{"formula": "Fe-Co-Pd compound Fe2CoPd", "sg": "No. 123", "xc": "DFT (PBEsol)", "a [angstrom]": 2.693, "lattice parameter c [angstrom]": 6.673, "crystal density [g cm⁻³]": 9.502, "mean NN distance [angstrom]": 2.478, "shortest nearest-neighbor distance [angstrom]": 2.421}